1. otherwise H-terminated Si(001)-(2×1), reaction C2H4(g) → C2H4* (addition to dangling bonds; one C atom bonds to each site) at the two atoms of one dimer (bare Ge and bare Ge), surface cell area 2.36 nm²: ωB97M-V//r2SCAN+rVV10 with a CCSD(T) cluster correction (remark: not checked against measurements) adsorption energy before reaction (negative if bound) -0.63 eV, reaction energy ΔE, separated reactants → product -1.58 eV
2. Si(100)-(2×1), with one OH and one H on each dimer, and every OH on the same side of the row, etch step (*Si)2(*SiH)Si(OH) + HCl(g) → (*Si)2SiCl(OH) + *SiH2 (HCl breaking the Si-Si dimer bond), 1.18 nm² cell: ωB97M-V//r2SCAN+rVV10 with a CCSD(T) cluster correction (remark: not checked against measurements) adsorption energy before reaction (negative if bound) -0.42 eV, ΔE_rxn (separated reactants → product) -0.99 eV
3. α-cristobalite SiO₂(101) surface with 4.9 single silanol groups/nm², reaction O-SiHCl2* + NH2 → O-SiCl2* + NH3 (hydrogen abstraction by a radical; following O-H* + SiHCl3 → O-SiHCl2* + HCl; the grafted Si is bonded to one O of the surface), 1.63 nm² surface cell: RPBE//r2SCAN+rVV10 (remark: not checked against measurements; no other adsorption site was searched) reactant adsorption energy (negative if bound) 0.00 eV
4. amorphous InGaZnO₄ with 6.9 OH groups per square nanometer, reaction O-SiH2I* + H2O → O-SiH2(OH)* + HI (co-reactant's ligand exchange; following O-H* + SiH2I2 → O-SiH2I* + HI; the grafted Si is bonded to one O of the surface), surface cell area 1.16 nm²: rev-vdW-DF2//r2SCAN+rVV10 (remark: not checked against measurements; one patch of a glass that a learned potential made) adsorption energy before reaction (negative if bound) -0.94 eV, reaction energy from separated reactants to separated products -0.05 eV, ΔE_rxn from the separated reactants to the separated products, at the most favourable site found -0.45 eV, ΔE_rxn from the separated reactants to the adsorbed products, prior to desorption -0.51 eV, product desorption energy 0.45 eV
5. otherwise H-passivated 4H-SiC(0001) surface with bilayer-high steps, reaction C3H8(g) → CH(CH3)2* + H* (dissociative adsorption; CH(CH3)2 goes to the Si atom and H to the C atom) at an atom of a step's edge and a top atom bonded to it (bare C and bare Si), surface cell area 2.62 nm²: ωB97M-V//r2SCAN+rVV10 (remark: not checked against measurements) adsorption energy before reaction (negative if bound) -0.45 eV, reaction energy ΔE, separated reactants → product -2.87 eV
6. clean Ge(001)-2×1, reaction GeCl4(g) → GeCl3* + Cl* (dissociative adsorption; the two halves go to facing atoms of two dimer rows) at whichever two nearby dimer atoms give the lowest path (bare Ge and bare Ge), 2.56 nm² cell: HSE06-D3(BJ)//r2SCAN+rVV10 (remark: not checked against measurements) adsorption energy before reaction (negative if bound) -0.65 eV, reaction energy ΔE, separated reactants → product -2.17 eV, reaction energy ΔE, separated reactants → product, at the most favorable site found -2.67 eV
7. β-Si₃N₄ (0001), clean surface, etch step CH3Cl(g) → CH3 (on 1 N) + Cl (on 1 Si) (CH3Cl breaking its C-Cl bond), surface unit cell of 1.50 nm²: RPBE//r2SCAN+rVV10 (remark: not checked against measurements; the surface is metastable, as it has a lower form) adsorption energy before reaction (negative if bound) -0.34 eV, ΔE_rxn (separated reactants → product) -1.75 eV
8. fluorinated monoclinic HfO2(-111), with 18.3 F per nm², ligand transfer F* + AlCl(CH3)2 → CH3* + AlFCl(CH3), which hands CH3 to a top Hf atom (originally bonded to 5 F and 3 O; already with 1 CH3 in place of as many F), 1.31 nm² cell: HSE06-D3(BJ)//r2SCAN+rVV10 (remark: not checked against measurements; the starting surface has a lower form; the surface is metastable, as it has a lower form) adsorption energy before reaction (negative if bound) -1.66 eV, reaction energy ΔE = E(separated products) − E(separated reactants), lowest-energy surface structure found 0.66 eV
9. clean InP(110) surface, reaction H2O(g) → OH* + H* (dissociative adsorption; OH goes to the In atom and H to the P atom) at two top atoms that surface each other across a trough (bare In and bare P), 1.47 nm² surface cell: r2SCAN+rVV10 (remark: not checked against measurements) reactant adsorption energy (negative if bound) -0.99 eV, product energy relative to the isolated reactants -0.26 eV